rev-vdW-DF2 gives an ordered monolayer of the phosphonic acid C6H7O3P (R-PO(OH)2 → RPO3H* + ½ H2, R = phenyl) on bare Ir(111) substrate (molecules packed at 3.93 per nm², 2 to a cell) (remark: this kind of calculation missed its lab check; such tilts were far too large) a tail tilt ⟨θ⟩ from the surface normal of 31 degrees.
rev-vdW-DF2 gives an ordered monolayer of the carboxylic acid C13H26O2 (R-COOH → RCOO* + ½ H2, R = dodecyl) on bare Ta(110) substrate (molecules packed at 5.21 per nm², 2 to a cell) (remark: this kind of calculation missed its lab check; such tilts were far too large; a carboxylate has bent over, and binds through its carbon too) a tail tilt ⟨θ⟩ from the surface normal of 4 degrees.
rev-vdW-DF2 predicts that an ordered monolayer of the phosphonic acid C8H19O3P (R-PO(OH)2 → RPO3* + H2, R = octyl) on bare Pt(111) substrate (molecules packed at 4.28 per nm², 2 to a cell) (remark: this kind of calculation missed its lab check; such tilts were far too large) has a tail tilt ⟨θ⟩ from the surface normal of 41 degrees.
rev-vdW-DF2 predicts that an ordered monolayer of the thiol C6HF5S (R-SH → RS* + H*, R = pentafluorophenyl, H* on a surface anion) on rutile TiO2, clean (110) surface (molecules packed at 2.09 per nm², 2 to a cell) (remark: this kind of calculation missed its lab check; sensitive to the slab's thickness; such tilts were far too large) has a tail tilt ⟨θ⟩ from the surface normal of 66 degrees.
rev-vdW-DF2 gives an ordered monolayer of the thiol C6HF5S (R-SH → RS* + ½ H2, R = pentafluorophenyl) on bare Cu(100) substrate (molecules packed at 3.16 per nm², 2 to a cell) (remark: this kind of calculation missed its lab check; without the metal adatoms that real thiolates bind; such tilts were far too large) a tail tilt ⟨θ⟩ from the surface normal of 7.5 degrees.
rev-vdW-DF2 gives an ordered monolayer of the thiol C12H10S (R-SH → RS* + H*, R = biphenyl-4-yl, H* on a surface anion) on rutile SnO2, clean (110) surface (molecules packed at 3.11 per nm², 2 to a cell) (remark: this kind of calculation missed its lab check; sensitive to the slab's thickness; such tilts were far too large) a tail tilt ⟨θ⟩ from the surface normal of 47.5 degrees.
rev-vdW-DF2 gives an ordered monolayer of the thiol C11H25NS (R-SH → RS* + ½ H2, R = 11-aminoundecyl) on bare Ag(111) substrate (molecules packed at 3.97 per nm², 2 to a cell) (remark: this kind of calculation missed its lab check; without the metal adatoms that real thiolates bind; such tilts were far too large) a tail tilt ⟨θ⟩ from the surface normal of 47.5 degrees.
rev-vdW-DF2 predicts that an ordered monolayer of the sulfonic acid C8H18O3S (R-SO3H → RSO3* + H*, R = octyl, H* on a surface anion) on clean RuO2(110) surface (molecules packed at 5.1 per nm², 2 to a cell) (remark: this kind of calculation missed its lab check; r2SCAN+rVV10's magnetism here may be an artefact; such tilts were far too large; not every molecule is bonded to the surface; protons moved, so the layer isn't quite the equation's product; without spin, though the layer may be magnetic) has a tail tilt ⟨θ⟩ from the surface normal of 25.5 degrees.
rev-vdW-DF2 predicts that an ordered monolayer of the carboxylic acid C9H18O2 (R-COOH → RCOO* + H*, R = octyl, H* on a surface anion) on bare MgO(100) (4.55 molecules per nm², 2 per cell) (remark: this kind of calculation missed its lab check; such tilts were far too large) has a tail tilt ⟨θ⟩ from the surface normal of 36 degrees.
rev-vdW-DF2 predicts that an ordered monolayer of the amine C6H7N (R-NH2 → RNH2*, R = phenyl) on bare tetragonal SrTiO3(001), SrO-ended (molecules packed at 4.95 per nm², 3 to a cell) (remark: this kind of calculation missed its lab check; such tilts were far too large; protons moved, so the layer isn't quite the equation's product) has a tail tilt ⟨θ⟩ from the surface normal of 31.3 degrees.
rev-vdW-DF2 predicts that an ordered monolayer of the phosphonic acid C7H9O3P (R-PO(OH)2 → RPO3H* + ½ H2, R = benzyl) on bare Mo(110) (4.09 molecules per nm², 2 per cell) (remark: this kind of calculation missed its lab check; such tilts were far too large) has a tail tilt ⟨θ⟩ from the surface normal of 46 degrees.
rev-vdW-DF2 predicts that an ordered monolayer of the amine C6H7N (R-NH2 → RNH2*, R = phenyl) on clean NiAl(110) surface (molecules packed at 3.46 per nm², 2 to a cell) (remark: this kind of calculation missed its lab check; such tilts were far too large) has a tail tilt ⟨θ⟩ from the surface normal of 45.5 degrees.
rev-vdW-DF2 gives an ordered monolayer of the carboxylic acid C12H24O3 (R-COOH → RCOO* + ½ H2, R = 11-hydroxyundecyl) on bare Co(0001) substrate (molecules packed at 5.44 per nm², 2 to a cell) (remark: this kind of calculation missed its lab check; such tilts were far too large) a tail tilt ⟨θ⟩ from the surface normal of 18 degrees.
rev-vdW-DF2 gives an ordered monolayer of the alcohol C18H38O (R-OH → RO* + H*, R = octadecyl, H* on a surface anion) on unpassivated (10-10) face of wurtzite ZnO (molecules packed at 4.47 per nm², 3 to a cell) (remark: this kind of calculation missed its lab check; such tilts were far too large; protons moved, so the layer isn't quite the equation's product) a tail tilt ⟨θ⟩ from the surface normal of 40.7 degrees.
rev-vdW-DF2 gives an ordered monolayer of the phosphonic acid C6H7O3P (R-PO(OH)2 → RPO3H* + ½ H2, R = phenyl) on bare Al(111) (4.84 molecules per nm², 2 per cell) (remark: this kind of calculation missed its lab check; such tilts were far too large) a tail tilt ⟨θ⟩ from the surface normal of 15 degrees.
rev-vdW-DF2 gives an ordered monolayer of the amine C8H19N (R-NH2 → RNH2*, R = octyl) on bare CoSi2(111), ending in a Si-Co-Si trilayer (molecules packed at 4.1 per nm², 2 to a cell) (remark: this kind of calculation missed its lab check; such tilts were far too large; not every molecule is bonded to the surface) a tail tilt ⟨θ⟩ from the surface normal of 40.5 degrees.
rev-vdW-DF2 predicts that an ordered monolayer of the aminosilane C10H16F9NSi (O-H* + R-SiMe2(NMe2) → O-SiMe2R* + HNMe2, R = 1H,1H,2H,2H-perfluorohexyl) on OH-covered (0001) face of α-Al2O3 bearing 15.3 bridging OH groups per square nanometre (molecules packed at 3.41 per nm², 2 to a cell) (remark: this kind of calculation missed its lab check; such tilts were far too large) has a tail tilt ⟨θ⟩ from the surface normal of 15 degrees.
rev-vdW-DF2 gives an ordered monolayer of the amine C12H27N (R-NH2 → RNH2*, R = dodecyl) on bare Ru(10-10) substrate (molecules packed at 3.49 per nm², 2 to a cell) (remark: this kind of calculation missed its lab check; such tilts were far too large) a tail tilt ⟨θ⟩ from the surface normal of 53.5 degrees.
rev-vdW-DF2 gives an ordered monolayer of the thiol C18H38S (R-SH → RS* + H*, R = octadecyl, H* on a surface anion) on pristine m-ZrO2(001) (molecules packed at 2.48 per nm², 2 to a cell) (remark: this kind of calculation missed its lab check; such tilts were far too large; includes a rearrangement of the surface) a tail tilt ⟨θ⟩ from the surface normal of 65 degrees.
rev-vdW-DF2 gives an ordered monolayer of the carboxylic acid C5H10O2 (R-COOH → RCOO* + ½ H2, R = butyl) on bare Nb(110) substrate (molecules packed at 5.21 per nm², 2 to a cell) (remark: this kind of calculation missed its lab check; such tilts were far too large; a carboxylate has bent over, and binds through its carbon too) a tail tilt ⟨θ⟩ from the surface normal of 13.5 degrees.
rev-vdW-DF2 predicts that an ordered monolayer of the silanetriol C10H7F17O3Si (O-H* + R-Si(OH)3 → O-Si(OH)2R* + H2O, R = 1H,1H,2H,2H-perfluorodecyl) on Si(111), with one OH on each top Si atom (molecules packed at 3.13 per nm², 2 to a cell) (remark: this kind of calculation missed its lab check; such tilts were far too large; the silanes aren't cross-linked) has a tail tilt ⟨θ⟩ from the surface normal of 35.5 degrees.